Calculated properties

According to HSE06, Ag3NbS2TeSe in Cm (remark: doubtful: it includes the strain energy of another functional's geometry) has an E_mix (ref. Ag3NbS2Se2 and Ag3NbS2Te2, both Cmm2) of -2.141 meV atom⁻¹.